Simulation summary

| Crystal | Symmetry | System | Theory | Remark | Result | observed |
|---|---|---|---|---|---|---|
| trigonal Zr2HfS3Se3 | No. 156 | - | DFT-HSE06 | - | calculated Eg^dir 2.041 eV | - |
| rhombohedral Sn2SeTe | No. 166 | at 1.5 GPa | DFT-PBE | without LO-TO splitting | highest-frequency Γ mode without LO–TO splitting 130 cm^-1 | - |
| zinc-blende aluminum arsenide | No. 216 | +2% biaxial strain in the (111) plane | DFT-PBEsol | - | E_strain 8.697 meV per atom; average in-plane stress (tensile positive) 2.969 GPa | - |
| trigonal InCu2ScO4 | No. 164 | - | DFT-PBE | - | calculated E_gap 0.6 eV | - |
| cubic CdMg3O4 | No. 221 | - | GLLB-SC | doubtful | hole effective mass (harmonic mean over directions) 0.778 m_e | - |
| rhombohedral GaInO3 | No. 161 | - | DFT-HSE06 | - | calculated E_gap 3.1 eV | GaInO3 (β-Ga2O3 type, C2/m): band gap = 3.3 eV (approximate) |
| GaInSeTe | - | atomically thin sheet | DFT-PBE | doubtful | electron affinity (EA) 4.8 eV | - |
| GeSi7 | Pmm2 | +1.5% shear strain between [100] and [010] | AM05 | without LO-TO splitting | highest-frequency Γ mode without LO–TO splitting 502 cm^-1 | - |
| tetragonal TiCdCu2Se4 | No. 121 | - | DFT-r2SCAN | - | average electron effective mass 0.86 m_e | - |
| rhombohedral Mg2SSe | No. 166 | +1.2% biaxial strain in the (11-20) plane | PET-OMat-S (machine-learned potential) | - | lowest q = 0 optical phonon frequency ν_opt (minus sign if imaginary) 118.3 cm^-1 | - |
| ScTaP2 | P-3m1 | - | PET-MAD-S 1.6 (machine-learned potential) | - | shear modulus (VRH average) 78.75 GPa; Young's modulus (Voigt–Reuss–Hill average) 196.2 GPa; stiffness matrix element C11 207.7 GPa; stiffness matrix element C12 78.51 GPa; stiffness matrix element C13 91.35 GPa; stiffness matrix element C33 223.1 GPa | - |
| Ga3AlN2As2 | P-4m2 | - | DFT-PBEsol | - | shear modulus (VRH average) 59.87 GPa; Young's modulus (Voigt–Reuss–Hill average) 152.6 GPa; stiffness matrix element C11 215.0 GPa; stiffness matrix element C12 58.82 GPa; stiffness matrix element C13 83.64 GPa; stiffness matrix element C33 142.0 GPa | - |
| orthorhombic iron selenide | No. 67 | -1.5% uniaxial strain along [010] | DFT (LDA) | - | average DOS within approximately ±0.4 eV of the Fermi level 0.625 states/eV per atom; highest spin magnetic moment among all atomic sites 1.866 μ_B | - |
| rhombohedral TaLi2SbO6 | No. 146 | - | DFT-PBEsol | without LO-TO splitting | highest-frequency Γ mode without LO–TO splitting 847 cm^-1 | - |
| Ga5AlP6 | Cm | +4.5% biaxial strain in the (001) plane | DFT-PBEsol | - | average volume per atom 21 Å³ per atom | - |
| MnFeAuAl | F-43m | - | DFT-PBE | - | magnetic moment 1.2 μB per atom | - |
| rock-salt mercury telluride | No. 225 | started as rocksalt | rSCAN | - | heat of formation -0.1 eV atom⁻¹ | HgTe (cubic, F-43m): formation enthalpy = -32.2 kJ/mol (298 K) |
| MnO | R-3m | -1.5% biaxial strain in the (0001) plane, other dimensions held | DFT-PBEsol | - | hole effective mass (harmonic mean over directions) 0.678 m_e; highest spin magnetic moment among all atomic sites 4.239 μ_B; E_strain 6.613 meV per atom; average in-plane stress (tensile positive) -6.564 GPa | unstrained MnO (NaCl type, rhombohedrally distorted, R-3m): ordered moment = 4.7 μB (for Mn) |
| monoclinic In3TeSeS | No. 8 | +2% biaxial strain in the (100) plane, other dimensions held | PET-MAD-S 1.6+D3(BJ) (machine-learned potential) | - | E_strain 4.051 meV per atom; average in-plane stress (tensile positive) 1.008 GPa | - |
| rock-salt LaTe | Fm-3m | - | CHGNet 0.3.0 (machine-learned potential) | - | shear modulus (VRH average) 9.02 GPa; Young's modulus (Voigt–Reuss–Hill average) 25.62 GPa; stiffness matrix element C11 97.56 GPa; stiffness matrix element C12 30.94 GPa; stiffness matrix element C44 2.15 GPa; polycrystalline Poisson's ratio ν (Hill average) 0.420 | - |
| tetragonal Ga3P2Sb | No. 119 | -1.5% biaxial strain in the (110) plane | DFT-PBE | - | average volume per atom 23 Å³ per atom | - |
| trigonal HfSrCl2 | No. 164 | - | PET-MAD-S 1.6 (machine-learned potential) | - | average volume per atom 21 Å³ per atom | - |
| monoclinic GeBiSbTe4 | No. 3 | +2.4% biaxial strain in the (001) plane, other dimensions held | DFT-PBE | - | ⟨dNN⟩ 2.887 Å; shortest center-to-vertex distance in the Bi coordination polyhedron 2.966 Å; longest Bi–neighbour distance in the first coordination sphere 3.569 Å | - |
| orthorhombic Sn3HfO8 | No. 21 | - | DFT-HSE06 | - | calculated Eg^dir 4.241 eV | - |
| tetragonal Cu3Te2 | No. 99 | - | DFT (LDA) | - | calculated E_gap 0.0 eV | - |
| cubic PtAl3 | No. 221 | - | MACE-MPA-0 (machine-learned potential) | - | polycrystalline P-wave velocity 4.735 km s⁻¹; shear sound speed (polycrystalline) 1.824 km s⁻¹; elastic-constant Debye temperature TD 251.0 K | - |
| orthorhombic Sn3Ir2Fe | No. 65 | - | MACE-MPA-0 (machine-learned potential) | - | lowest q = 0 optical phonon frequency ν_opt (minus sign if imaginary) 29.52 cm^-1 | - |
| trigonal Al2Sc3YN6 | No. 164 | - | DFT-r2SCAN | - | volumetric mass density 4.593 g/cm³; ⟨dNN⟩ 2.193 Å | - |
| tetragonal Al2YLaO6 | No. 121 | +0.8% uniaxial strain along [100] | DFT-PBE | - | calculated E_gap 3.7 eV | - |
| Ni2PClBr2 | - | sheet, +1.5% uniaxial strain in its plane, at right angles to a shortest lattice vector | DFT-PBEsol | doubtful | E_strain 0.935 meV per atom | - |
| trigonal ZnMg2O3 | No. 164 | -0.8% biaxial strain in the (0001) plane | DFT-PBEsol | without LO-TO splitting | highest-frequency Γ mode without LO–TO splitting 624 cm^-1 | - |
| monoclinic PdRuGeSi | No. 4 | - | DFT-r2SCAN | - | lattice parameter along the a axis 4.793 Å; unit-cell parameter b 4.764 Å; c-axis lattice parameter 4.896 Å; volumetric mass density 9.158 g/cm³; ⟨dNN⟩ 2.464 Å; ∠(a, c) of the conventional cell 91.20 degrees | - |